Calculated properties

HISS gives an O vacancy near the interface of HfO2 on GaAs(110) (4.2 Å into the amorphous HfO2 from interface 1, the upper (110) face of GaAs against HfO2, at a site bonded to 4 Hf) (remark: one site in one model; shallow levels aren't counted; the defect moves or rebonds away from this site; includes a wider rearrangement of the stack; a lower structure may be missing) an energetically favoured charge state with EF at the top of the GaAs valence band of 2 e and a stable charge state for the Fermi level at the GaAs conduction band minimum of -1 e. HISS gives an As-vacancy defect close to the Al₂O₃-on-GaAs(001) interface (GaAs termination: Ga) (1.7 Å into the GaAs from interface 1, the upper cation-terminated (001) face of GaAs against Al2O3) (remark: one site in one model; shallow levels aren't counted; the defect moves or rebonds away from this site; includes a wider rearrangement of the stack) an energetically favoured charge state with EF at the top of the GaAs valence band of 3 e and a stable charge state for the Fermi level at the GaAs conduction band minimum of -3 e.